Simulation summary

Co (space group Fm-3m, No. 225), -1% uniaxial strain along [001]
functional: HISS
total magnetic moment per atom: 1.77 μ_B/atom
experimental value: unstrained Co (fcc, Fm-3m): saturation moment per atom = 1.8 μB

FeCoPt₄Ni₄ (space group P4mm, No. 99)
functional: HSE12s
total magnetic moment per atom: 1.19 μ_B/atom

Cs₄TiVF₁₀ (space group C2/m, No. 12)
functional: r2SCAN meta-GGA
total magnetic moment per atom: 0.19 μ_B/atom

Mg₂LaSmCu₄ (space group P-6m2, No. 187), +1% uniaxial strain along [0001], other dimensions held
functional: HSE06 hybrid DFT
total magnetic moment per atom: 0.77 μ_B/atom